Calculated properties

trigonal Ge1 Pb4 Sn1 (space group P3m1) was studied in HSE06, where its bulk modulus B equals 34 GPa.
Within r²SCAN, Na4In2PSb (space group Amm2) (on the lattice of Na4Ag2PSb) is found to have a ⟨d<sub>NN</sub>⟩ of 2.883 Å and a ⟨d<sub>NN</sub>⟩ (In site, 4-fold coordination) of 2.851 Å.
tetragonal intermetallic Au<sub>2</sub>CuZn (space group P4/mmm) was studied in PBEsol, where its formation enthalpy equals -0.14 eV/atom.
tetragonal intermetallic YTi<sub>2</sub>Rh<sub>3</sub> (space group P4/mmm) was studied in PET-OMAD-S (machine-learned potential), where its minimum optical phonon frequency ω<sub>min</sub> at the Γ point (imaginary modes negative) equals -40.13 1/cm.
Within r2SCAN+rVV10, orthorhombic copper tin oxide CuSn<sub>3</sub>O<sub>4</sub> (space group Amm2) is found to have a mass density of 5.939 g/cm³, a ⟨d<sub>NN</sub>⟩ of 2.053 Å, an a of 3.914 Å, a b of 7.257 Å and a ⟨d<sub>NN</sub>⟩ (Cu site, 4-fold coordination) of 1.939 Å.
Within HSE06, tetragonal C1 Mo2 Si2 Sr1 (space group P4/mmm) (+2.4% shear strain between [100] and [001]) is found to have a D(E) averaged from about 0.2 eV below to about 0.2 eV above E<sub>F</sub> of 0.275 states/eV per atom, a strain energy E<sub>s</sub> of 2.819 meV/atom and a shear stress τ of 2.309 GPa.
In2BP3 (space group I-4m2) was studied in r²SCAN (remark: doubtful), where its CBM effective mass equals 0.26 m₀.
Within DD-RSH-CAM, trigonal Br2 Cl1 K3 (space group P-3m1) is found to have a calculated direct band gap of 7.960 eV.